Calculated properties

Calculations on Fe on Ga's site next to a vacancy of N in wurtzite GaN (space group P63mc) (charge 0, spin 2, about Cs symmetry, nucleus: Ga with 3 N at 1.94 Å, 3.08 Å from the atom with the most spin) with HSE06 (remark: the isotropic part lacks core polarization) yield a gallium-69 contact hyperfine constant of 10.7 MHz and a ⁶⁹Ga anisotropic hyperfine parameter b (A∥ = a + 2b) of 1.05 MHz. With PBEsol on HSE06 geometries, we obtain for Ni substituting for Ga in β-Ga$_2$O$_3$ (space group C2/m) (charge 0, spin 1/2, on the Ga site with 6 O at a mean 2.00 Å, about C1 symmetry, nucleus: Ga with 6 O at 1.90 to 2.12 Å, 3.04 Å from the atom with the most spin) (remark: the isotropic part lacks core polarization) a gallium-69 contact hyperfine constant of -16.0 MHz and a ⁶⁹Ga anisotropic hyperfine parameter b (A∥ = a + 2b) of -0.85 MHz. With r²SCAN on HSE06 geometries, we obtain for vanadium substituting for Ga in InGaZnO$_4$ (space group P2/m) (Ga and Zn ordered in rows, charge +1, spin 1/2, about Cs symmetry, nucleus: Ga with 4 O at 1.85 to 1.87 Å, 3.23 Å from the atom with the most spin) (remark: the isotropic part lacks core polarization; in a test radical the isotropic part was over 25% off the all-electron value) a gallium-69 contact hyperfine constant of 2.73 MHz and a ⁶⁹Ga anisotropic hyperfine parameter b (A∥ = a + 2b) of 0.47 MHz. With r²SCAN on HSE06 geometries, we obtain for a P vacancy in zinc-blende GaP (space group F$\bar{4}$3m) (charge 0, spin 1/2, about Cs symmetry, nucleus: Ga with 4 P at 2.36 to 2.37 Å, 3.92 Å from the atom with the most spin, mean of 2 alike) (remark: this charge is never the stable one; the isotropic part lacks core polarization; in a test radical the isotropic part was over 25% off the all-electron value) a gallium-69 contact hyperfine constant of 58.7 MHz and a ⁶⁹Ga anisotropic hyperfine parameter b (A∥ = a + 2b) of 3.64 MHz.